Relaxed structures from a DFT study of interstitial N at the Lomer edge dislocation in C (Fd-3m)

They can include metastable forms and reference structures, such as a clean host or a free molecule. Learned potentials proposed many of the starting structures, and made any amorphous part.

The defect in the dipole's cell (C560N, net moment 1 μB), relaxed in r2SCAN:
561
Lattice="12.608 -12.6352 -1.2587 12.6073 12.6352 1.2585 0 0 10.0687" pbc="T T T"
C 12.618 -11.263 -0.009
C 13.988 -10.374 -0.004
C 11.483 -10.321 -0.011
C 12.913 -7.657 -0.001
C 15.442 -7.69 0.004
C 7.974 -7.569 -0.004
C 10.436 -7.625 -0.004
C 11.685 -6.753 -0.002
C 14.186 -6.768 0.003
C 16.74 -6.791 0.009
C 6.721 -6.737 -0.003
C 9.221 -6.739 -0.003
C 5.479 -4.232 -0.002
C 7.959 -4.231 -0.002
C 10.392 -4.131 0
C 12.855 -4.069 0.002
C 15.395 -4.038 0.008
C 17.99 -3.993 0.022
C 20.624 -3.977 0.008
C 6.719 -3.433 -0.002
C 4.309 -3.305 -0.002
C 9.13 -3.304 -0.001
C 11.549 -3.189 0.001
C 14.05 -3.149 0.005
C 16.626 -3.097 0.013
C 21.997 -3.086 -0.008
C 19.29 -3.031 0.03
C 5.922 -0.848 -0.001
C 7.52 -0.848 -0.001
C 0.989 -0.466 -0.006
C 3.499 -0.544 -0.003
C 9.944 -0.544 0.001
C 12.455 -0.471 0.002
C 14.988 -0.425 0.005
C 23.666 -0.414 -0.016
C 17.595 -0.318 0.009
C 21.017 -0.332 -0.032
C 12.481 -12.15 1.248
C 11.574 -9.427 1.246
C 22.073 -2.18 1.248
C 23.526 -1.298 1.245
C 20.887 -1.187 1.248
C 22.751 1.447 1.237
C 21.682 2.443 1.248
C 11.984 9.495 1.25
C 14.072 -9.479 1.254
C 12.874 -8.553 1.252
C 15.412 -8.601 1.259
C 10.404 -8.494 1.25
C 6.72 -5.902 1.256
C 9.219 -5.892 1.256
C 11.682 -5.871 1.257
C 14.184 -5.861 1.261
C 16.74 -5.86 1.268
C 19.32 -5.849 1.267
C 5.467 -5.068 1.256
C 7.972 -5.067 1.256
C 10.43 -5 1.257
C 12.9 -4.965 1.26
C 15.433 -4.948 1.265
C 18.016 -4.915 1.273
C 6.72 -2.625 1.257
C 4.376 -2.438 1.256
C 9.064 -2.437 1.258
C 11.46 -2.296 1.26
C 13.967 -2.253 1.262
C 16.566 -2.189 1.268
C 19.301 -2.084 1.278
C 5.636 -1.675 1.257
C 7.806 -1.675 1.258
C 3.317 -1.432 1.255
C 10.125 -1.432 1.259
C 12.596 -1.358 1.261
C 15.129 -1.31 1.264
C 17.763 -1.196 1.269
C 5.171 1.19 1.258
C 8.274 1.19 1.259
C 2.541 1.315 1.255
C 10.907 1.312 1.26
C 13.441 1.362 1.261
C 15.918 1.431 1.262
C 18.246 1.668 1.26
C 20.422 1.671 1.253
C 6.721 2.075 1.26
C 3.978 2.186 1.258
C 9.465 2.187 1.26
C 12.068 2.257 1.26
C 14.58 2.298 1.261
C 16.984 2.433 1.26
C 19.333 2.619 1.256
C 5.422 4.902 1.264
C 8.012 4.907 1.262
C 10.601 4.951 1.259
C 13.141 4.97 1.258
C 15.615 5.001 1.258
C 18.077 5.062 1.256
C 6.715 5.845 1.265
C 9.293 5.858 1.261
C 11.858 5.868 1.257
C 14.364 5.876 1.257
C 16.828 5.891 1.257
C 15.652 8.503 1.255
C 10.632 8.608 1.252
C 13.183 8.57 1.252
C 14.493 9.447 1.254
C 12.628 -11.258 2.505
C 13.991 -10.373 2.511
C 11.495 -10.31 2.497
C 12.913 -7.656 2.511
C 15.443 -7.688 2.517
C 7.975 -7.569 2.513
C 10.437 -7.625 2.511
C 11.685 -6.753 2.513
C 14.186 -6.767 2.515
C 16.742 -6.787 2.521
C 6.721 -6.737 2.515
C 9.221 -6.739 2.513
C 5.48 -4.232 2.515
C 7.96 -4.231 2.515
C 10.393 -4.131 2.516
C 12.856 -4.069 2.518
C 15.397 -4.036 2.522
C 17.997 -3.979 2.531
C 20.632 -3.961 2.53
C 6.72 -3.433 2.515
C 4.31 -3.305 2.514
C 9.13 -3.304 2.516
C 11.55 -3.189 2.517
C 14.051 -3.148 2.52
C 16.63 -3.094 2.525
C 22.013 -3.078 2.514
C 19.311 -2.994 2.543
C 5.923 -0.848 2.515
C 7.52 -0.848 2.516
C 0.992 -0.466 2.509
C 3.501 -0.544 2.513
C 9.944 -0.544 2.518
C 12.456 -0.471 2.519
C 14.99 -0.426 2.521
C 23.68 -0.411 2.501
C 17.601 -0.319 2.526
C 21.078 -0.298 2.501
C 5.002 0.312 2.515
C 8.442 0.313 2.517
C 2.4 0.43 2.512
C 11.047 0.428 2.518
C 13.581 0.475 2.519
C 16.098 0.542 2.522
C 22.586 0.57 2.494
C 18.536 0.837 2.52
C 20.145 0.85 2.515
C 6.721 2.999 2.519
C 4.043 3.09 2.517
C 9.399 3.092 2.519
C 11.984 3.152 2.518
C 14.492 3.19 2.518
C 16.919 3.297 2.519
C 21.749 3.313 2.507
C 19.332 3.428 2.515
C 5.408 3.97 2.52
C 8.031 3.974 2.52
C 10.635 4.038 2.518
C 13.183 4.073 2.517
C 15.653 4.129 2.518
C 18.09 4.226 2.516
C 20.571 4.231 2.512
C 16.828 6.738 2.515
C 9.292 6.788 2.521
C 11.858 6.777 2.515
C 14.364 6.76 2.514
C 15.616 7.632 2.514
C 8.007 7.733 2.526
C 10.602 7.695 2.514
C 13.142 7.671 2.513
C 14.586 10.34 2.512
C 12.075 10.389 2.507
C 13.452 11.281 2.51
C 22.785 1.476 3.747
C 12.496 -12.145 3.764
C 14.076 -9.476 3.77
C 11.586 -9.413 3.759
C 15.414 -8.599 3.774
C 10.408 -8.49 3.769
C 12.879 -8.546 3.766
C 6.72 -5.902 3.773
C 9.22 -5.893 3.773
C 11.681 -5.872 3.773
C 14.181 -5.862 3.775
C 16.737 -5.862 3.778
C 19.318 -5.846 3.783
C 5.468 -5.068 3.773
C 7.972 -5.067 3.773
C 10.43 -5.001 3.774
C 12.898 -4.966 3.775
C 15.428 -4.951 3.778
C 18.007 -4.918 3.782
C 6.721 -2.625 3.774
C 4.379 -2.439 3.773
C 9.064 -2.438 3.775
C 11.459 -2.296 3.776
C 13.963 -2.254 3.778
C 16.555 -2.192 3.783
C 22.105 -2.168 3.767
C 19.269 -2.075 3.815
C 5.637 -1.675 3.774
C 7.806 -1.675 3.774
C 3.321 -1.432 3.772
C 10.124 -1.432 3.776
C 12.595 -1.359 3.777
C 15.124 -1.311 3.779
C 23.553 -1.291 3.763
C 17.756 -1.202 3.788
C 20.979 -1.135 3.774
C 5.172 1.19 3.774
C 8.274 1.19 3.776
C 2.544 1.316 3.771
C 10.907 1.312 3.777
C 13.442 1.362 3.778
C 15.921 1.428 3.78
C 18.255 1.657 3.782
C 20.436 1.686 3.771
C 6.722 2.075 3.776
C 3.979 2.186 3.774
C 9.466 2.187 3.777
C 12.068 2.257 3.777
C 14.582 2.297 3.778
C 16.99 2.427 3.779
C 21.694 2.454 3.763
C 19.337 2.619 3.776
C 5.423 4.904 3.779
C 8.013 4.908 3.779
C 10.602 4.952 3.777
C 13.141 4.97 3.775
C 15.616 5 3.775
C 18.077 5.062 3.774
C 6.715 5.848 3.782
C 9.293 5.86 3.779
C 11.859 5.868 3.775
C 14.365 5.876 3.774
C 16.829 5.89 3.774
C 15.653 8.502 3.772
C 10.639 8.609 3.772
C 13.187 8.568 3.77
C 14.496 9.447 3.771
C 11.992 9.494 3.768
C 12.638 -11.25 5.023
C 13.997 -10.37 5.029
C 11.516 -10.286 5.009
C 12.913 -7.656 5.03
C 15.443 -7.688 5.034
C 7.976 -7.568 5.031
C 10.438 -7.624 5.03
C 11.686 -6.752 5.032
C 14.186 -6.767 5.034
C 16.741 -6.788 5.037
C 6.721 -6.737 5.032
C 9.222 -6.738 5.031
C 5.481 -4.232 5.032
C 7.959 -4.231 5.032
C 10.391 -4.131 5.033
C 12.851 -4.07 5.034
C 15.383 -4.042 5.036
C 17.97 -4 5.038
C 6.72 -3.434 5.032
C 4.311 -3.305 5.032
C 9.129 -3.304 5.033
C 11.546 -3.189 5.034
C 14.04 -3.15 5.036
C 16.597 -3.101 5.04
C 22.032 -3.067 5.03
C 5.924 -0.848 5.033
C 7.52 -0.848 5.033
C 1.006 -0.462 5.027
C 3.506 -0.543 5.031
C 9.943 -0.544 5.035
C 12.453 -0.472 5.036
C 14.982 -0.428 5.038
C 23.718 -0.392 5.015
C 17.586 -0.337 5.047
C 21.26 -0.187 4.982
C 5.004 0.312 5.032
C 8.442 0.312 5.034
C 2.406 0.43 5.029
C 11.046 0.427 5.035
C 13.579 0.474 5.036
C 16.096 0.537 5.04
C 22.64 0.611 4.991
C 18.55 0.814 5.04
C 20.191 0.859 5.028
C 6.721 2.999 5.035
C 4.045 3.091 5.033
C 9.399 3.092 5.036
C 11.984 3.152 5.035
C 14.492 3.19 5.035
C 16.919 3.298 5.033
C 21.752 3.314 5.028
C 19.337 3.427 5.034
C 5.407 3.971 5.036
C 8.031 3.974 5.036
C 10.636 4.038 5.035
C 13.183 4.072 5.034
C 15.653 4.129 5.033
C 18.092 4.224 5.034
C 20.574 4.232 5.03
C 16.829 6.738 5.032
C 9.293 6.791 5.039
C 11.86 6.776 5.032
C 14.365 6.76 5.032
C 15.617 7.631 5.031
C 8.005 7.744 5.046
C 10.606 7.696 5.032
C 13.144 7.671 5.03
C 14.592 10.34 5.029
C 12.091 10.391 5.025
C 13.462 11.282 5.027
C 20.618 -3.955 5.056
C 19.236 -3.03 5.057
C 21.217 -1.045 6.201
C 12.515 -12.136 6.286
C 14.075 -9.476 6.29
C 11.584 -9.415 6.287
C 15.414 -8.599 6.293
C 10.408 -8.491 6.289
C 12.878 -8.547 6.29
C 6.72 -5.902 6.291
C 9.219 -5.893 6.291
C 11.681 -5.872 6.292
C 14.18 -5.863 6.295
C 16.734 -5.866 6.298
C 19.313 -5.854 6.297
C 5.468 -5.068 6.291
C 7.972 -5.067 6.291
C 10.429 -5.001 6.292
C 12.897 -4.966 6.294
C 15.425 -4.952 6.298
C 18 -4.931 6.305
C 6.721 -2.625 6.291
C 4.38 -2.439 6.29
C 9.062 -2.438 6.292
C 11.453 -2.296 6.294
C 13.941 -2.254 6.297
C 16.471 -2.197 6.305
C 22.187 -2.153 6.277
C 5.638 -1.675 6.291
C 7.806 -1.675 6.292
C 3.324 -1.432 6.29
C 10.122 -1.432 6.293
C 12.587 -1.361 6.295
C 15.095 -1.32 6.299
C 17.636 -1.26 6.314
C 23.582 -1.287 6.28
C 5.174 1.191 6.292
C 8.274 1.19 6.293
C 2.549 1.317 6.289
C 10.906 1.312 6.294
C 13.441 1.361 6.295
C 15.92 1.428 6.295
C 22.815 1.504 6.268
C 18.252 1.663 6.288
C 20.442 1.662 6.296
C 6.721 2.074 6.293
C 3.981 2.186 6.291
C 9.466 2.187 6.294
C 12.068 2.257 6.294
C 14.581 2.296 6.294
C 16.987 2.43 6.288
C 21.698 2.451 6.29
C 19.343 2.613 6.292
C 5.421 4.903 6.295
C 8.012 4.907 6.295
C 10.602 4.951 6.294
C 13.141 4.97 6.292
C 15.616 5 6.291
C 18.077 5.062 6.291
C 6.713 5.846 6.297
C 9.293 5.859 6.295
C 11.859 5.868 6.292
C 14.365 5.876 6.291
C 16.829 5.891 6.291
C 15.655 8.502 6.29
C 10.643 8.609 6.287
C 13.191 8.568 6.288
C 14.501 9.447 6.288
C 12.002 9.498 6.287
C 18.999 -2.202 6.359
N 19.877 -1.161 6.437
C 12.632 -11.253 7.549
C 13.995 -10.37 7.55
C 7.975 -7.569 7.548
C 10.437 -7.625 7.549
C 6.721 -6.737 7.549
C 9.221 -6.739 7.549
C 5.48 -4.232 7.55
C 7.959 -4.231 7.55
C 20.603 -3.976 7.544
C 6.719 -3.433 7.55
C 4.31 -3.305 7.549
C 22.006 -3.069 7.538
C 1.01 -0.461 7.546
C 3.507 -0.542 7.549
C 20.598 -0.543 7.489
C 23.694 -0.395 7.539
C 2.41 0.432 7.548
C 22.804 0.732 7.53
C 16.919 3.299 7.549
C 21.751 3.313 7.547
C 19.336 3.426 7.548
C 15.653 4.129 7.55
C 18.092 4.224 7.549
C 20.573 4.232 7.548
C 16.828 6.739 7.549
C 11.859 6.777 7.55
C 14.365 6.76 7.549
C 15.616 7.632 7.549
C 10.602 7.697 7.548
C 13.143 7.672 7.548
C 14.599 10.342 7.547
C 12.112 10.399 7.545
C 13.473 11.284 7.545
C 11.509 -10.293 7.56
C 12.912 -7.656 7.551
C 15.442 -7.689 7.554
C 11.685 -6.753 7.551
C 14.185 -6.768 7.554
C 16.74 -6.791 7.558
C 10.39 -4.131 7.551
C 12.849 -4.07 7.555
C 15.379 -4.044 7.563
C 17.957 -4.027 7.588
C 9.128 -3.304 7.551
C 11.545 -3.189 7.553
C 14.038 -3.151 7.557
C 16.591 -3.107 7.569
C 19.202 -3.089 7.597
C 5.924 -0.848 7.55
C 7.52 -0.848 7.551
C 9.943 -0.544 7.552
C 12.452 -0.471 7.554
C 14.978 -0.426 7.557
C 17.573 -0.327 7.562
C 5.005 0.312 7.55
C 8.442 0.312 7.552
C 11.046 0.427 7.553
C 13.578 0.474 7.555
C 16.091 0.54 7.558
C 20.109 0.839 7.559
C 18.509 0.854 7.552
C 6.721 2.999 7.553
C 4.045 3.091 7.551
C 9.399 3.092 7.552
C 11.984 3.152 7.552
C 14.492 3.19 7.552
C 5.407 3.97 7.553
C 8.031 3.973 7.553
C 10.635 4.038 7.552
C 13.183 4.072 7.551
C 9.291 6.788 7.553
C 7.999 7.732 7.556
C 12.479 -12.149 8.801
C 14.074 -9.477 8.809
C 11.58 -9.419 8.81
C 15.413 -8.6 8.812
C 10.405 -8.494 8.806
C 12.877 -8.549 8.812
C 6.72 -5.902 8.808
C 9.219 -5.892 8.808
C 11.68 -5.872 8.81
C 14.18 -5.863 8.815
C 16.732 -5.87 8.825
C 19.313 -5.856 8.817
C 5.467 -5.068 8.808
C 7.971 -5.067 8.808
C 10.429 -5.001 8.809
C 12.897 -4.966 8.813
C 15.425 -4.954 8.82
C 17.996 -4.938 8.832
C 6.72 -2.625 8.809
C 4.377 -2.438 8.808
C 9.063 -2.438 8.81
C 11.458 -2.296 8.812
C 13.961 -2.254 8.815
C 16.55 -2.194 8.823
C 22.039 -2.185 8.792
C 5.636 -1.675 8.809
C 7.805 -1.675 8.809
C 3.318 -1.431 8.807
C 10.123 -1.432 8.811
C 12.593 -1.359 8.813
C 15.121 -1.312 8.818
C 20.765 -1.274 8.803
C 23.513 -1.284 8.794
C 17.745 -1.205 8.827
C 5.173 1.19 8.809
C 8.273 1.19 8.811
C 2.546 1.317 8.808
C 10.906 1.312 8.811
C 13.44 1.362 8.812
C 15.915 1.432 8.814
C 22.796 1.487 8.801
C 18.238 1.673 8.81
C 20.432 1.656 8.805
C 6.721 2.074 8.811
C 3.98 2.187 8.81
C 9.465 2.187 8.811
C 12.068 2.257 8.811
C 14.579 2.298 8.812
C 16.98 2.437 8.812
C 21.69 2.445 8.801
C 19.337 2.614 8.805
C 5.421 4.901 8.813
C 8.011 4.906 8.812
C 10.601 4.951 8.81
C 13.141 4.97 8.809
C 15.616 5.001 8.809
C 18.077 5.062 8.808
C 6.712 5.843 8.815
C 9.292 5.858 8.811
C 11.858 5.868 8.809
C 14.364 5.876 8.808
C 16.828 5.891 8.808
C 15.653 8.503 8.808
C 10.633 8.61 8.804
C 13.186 8.569 8.807
C 14.497 9.448 8.806
C 11.993 9.498 8.803
C 19.261 -2.141 8.853
C 22.579 0.564 10.038
C 5.002 0.313 10.067
C 8.442 0.313 10.069
C 2.4 0.43 10.065
C 11.047 0.428 10.07
C 13.58 0.475 10.072
C 16.094 0.544 10.074
C 18.525 0.842 10.067
C 20.127 0.841 10.063
C 6.721 2.999 10.07
C 4.044 3.09 10.069
C 9.399 3.092 10.07
C 11.983 3.152 10.07
C 14.491 3.191 10.07
C 16.916 3.301 10.069
C 21.747 3.309 10.061
C 19.333 3.427 10.064
C 5.407 3.97 10.072
C 8.031 3.973 10.071
C 10.635 4.038 10.069
C 13.182 4.073 10.069
C 15.651 4.131 10.069
C 18.09 4.225 10.066
C 20.572 4.231 10.064
C 16.828 6.739 10.066
C 9.29 6.787 10.069
C 11.858 6.777 10.066
C 14.364 6.76 10.066
C 15.616 7.632 10.066
C 8 7.73 10.071
C 10.6 7.696 10.064
C 13.142 7.671 10.065
C 14.586 10.341 10.065
C 12.067 10.394 10.058
C 13.454 11.285 10.062
